DFT results

We ran HSE06 ΔSCF on r2SCAN+rVV10 geometries on a Ta atom (in C6H19N3OTa; bonded to O and 3 N, and to 2 O of the surface) of the adsorbed product of the step O-Ta(NMe2)4* + H2O → O-Ta(NMe2)3(OH)* + HNMe2 (earlier: Ta(NMe2)5 binds at O-H and loses NMe2 as HNMe2) on hydroxylated monoclinic HfO2 (-111) facet with 2.3 terminal OH and 2.3 μ-OH groups per nm² (at a coverage of 0.76/nm²) (remark: not checked against measurements; the product may have lower forms; less sure for a transition metal in a compound) and found that its Ta 4f7/2 XPS shift relative to Ta bonded to 5 N in pentakis(dimethylamido)tantalum vapor is 1.30 eV.
We ran r2SCAN ΔSCF on r2SCAN+rVV10 geometries on a Ta atom (bonded to H and 5 Cl) of intact adsorbed TaCl5 on fully oxygen-covered TiN(111), with the O adatoms extending the N sublattice and a third of them carrying H (at a coverage of 1.08/nm²) (remark: not checked against measurements; an idealized termination; a bond of the surface opens; less sure for a transition metal in a compound) and found that its shift in Ta 4f7/2 core ionisation energy (binding energy plus adsorbate-free surface work function) relative to tantalum attached to 5 Cl in TaCl5 gas is -5.04 eV, its initial-state Ta 4f7/2 binding energy shift (vs. Ta bound to 5 Cl in gaseous TaCl5, work function of the adsorbate-free surface added) is -1.37 eV and its final-state (FS) term of the Ta 4f7/2 CLS (ref. Ta bound to 5 Cl in TaCl5 gas, adsorbate-free surface WF added) is -3.67 eV.
We ran HSE06 ΔSCF on r2SCAN+rVV10 geometries on a Ta atom (in Cl3H2NTa; bonded to N and 3 Cl, and to 2 O of the surface) of the adsorbed product of the step O-TaCl4* + NH3 → O-TaCl3(NH2)* + HCl (earlier: TaCl5 binds at O-H and loses Cl as HCl) on α-cristobalite SiO2(101) with 4.9 Q³ silanols/nm² (at a coverage of 0.61/nm²) (remark: not checked against measurements; the product may have lower forms; less sure for a transition metal in a compound) and found that its tantalum 4f7/2 core-electron binding energy shift (ΔCEBE) from Ta bonded to 5 Cl in gaseous TaCl5 is -1.10 eV.
We ran HSE06 ΔSCF on r2SCAN+rVV10 geometries on a Ta atom (in Cl4Ta; bonded to 4 Cl, and to O of the surface) of the adsorbed product of the step O-H* + TaCl5 → O-TaCl4* + HCl on Ta2O5 (amorphous, 4.7 surface OH per nm²) (at a coverage of 0.79/nm²) (remark: not checked against measurements; one small patch, and a learned potential made the glass; the surface is metastable, as it has a lower form; the product may have lower forms; less sure for a transition metal in a compound) and found that its tantalum 4f7/2 core-electron binding energy shift (ΔCEBE) from Ta bonded to 5 Cl in gaseous TaCl5 is -2.42 eV.
When a Ta atom (bonded to 5 Cl, and to 2 N of the surface) of intact adsorbed TaCl5 on bare, unpassivated (10-10) AlN (at a coverage of 1.08/nm²) is calculated with HSE06 ΔSCF on r2SCAN+rVV10 geometries (remark: not checked against measurements; partly dissociated, with a bond stretched by over 18%; at best metastable, as a reacted form is lower; less sure, as electrons probably drifted into a level that the hole pulls down; less sure for a transition metal in a compound), the tantalum 4f7/2 core-electron binding energy shift (ΔCEBE) from Ta bonded to 5 Cl in gaseous TaCl5 is -2.43 eV.
When a Ta atom (in C8H24N4Ta; bonded to 4 N, and to W of the surface) of the adsorbed product of the step Ta(NMe2)5 → Ta(NMe2)4* + NMe2* on pristine tungsten (110) substrate (at a coverage of 0.88/nm²) is calculated with RPBE ΔSCF on r2SCAN+rVV10 geometries (remark: not checked against measurements; the product may have lower forms; less sure for a transition metal in a compound), the core-level Ta 4f7/2 binding-energy shift (relative to Ta bonded to 5 N in gaseous Ta(NMe2)5, after adding the adsorbate-free surface's work function) is -0.60 eV.
We ran PBEsol ΔSCF on r2SCAN+rVV10 geometries on a surface Ta atom (bonded to 5 N, and to F of the adsorbate; 0.7 Å below the adsorbate-free surface's top heavy atom; one of 3 alike) beside intact adsorbed SiF4 on bare cubic TaN(100), distorted (coverage 0.65 per nm²) (remark: its lab check passed, but had no case like this; the thin slab distorts; the surface is metastable, as it has a lower form; partly dissociated, with a bond stretched by over 18%; the slab is probably too thin, so it may be 0.4 eV off) and found that its Ta 4f7/2 relative binding energy (substrate line set to zero) is -0.03 eV.